Calculated properties

Compound; System; Functional; Remark; ⁶⁷Zn isotropic hyperfine interaction A_iso [MHz]; Zn-67 anisotropic HFCC A_dip (A∥ = A_iso + 2A_dip) [MHz]
ZnO; substitutional copper impurity at the zinc site (CuZn), charge 0, spin 1/2, about Cs symmetry, nucleus: Zn with 4 O at 1.97 to 1.98 Å, 3.22 Å from the atom with the most spin, mean of 2 alike; r2SCAN on HSE06 geometries; "its structure isn't quite that of the measured centre; the isotropic part lacks core polarization"; -0.11; 0.65